Simulation summary

At the HSE06 level, neutral Au on the Zn site in RuAuZn<sub>2</sub> (P4/mmm) (32-atom cell) shows a D(E) averaged from about 0.4 eV below to about 0.4 eV above E<sub>F</sub> of 0.278 states/eV per atom.

According to TM, LiUFe<sub>4</sub>P<sub>4</sub> (Cmmm) has a D(E) averaged from about 0.4 eV below to about 0.4 eV above E<sub>F</sub> of 0.753 states/eV per atom.

At the SOGGA level, Ta at the Hf position in 1T-HfTe<sub>2</sub> (1 in 9) shows a D(E) averaged from about 0.4 eV below to about 0.4 eV above E<sub>F</sub> of 0.342 states/eV per atom.

At the r²SCAN+rVV10 level, a neutral Co-on-Fe antisite (next to 8 Fe) in Fe6CoNi (R-3m) (32-atom cell) shows a D(E) averaged from about 0.4 eV below to about 0.4 eV above E<sub>F</sub> of 0.495 states/eV per atom, a DOS spin polarization near E<sub>F</sub> of -42.39 %, a net μ<sub>spin</sub> per cell of 76.26 Bohr magnetons and a largest atomic spin magnetic moment of 3.028 Bohr magnetons.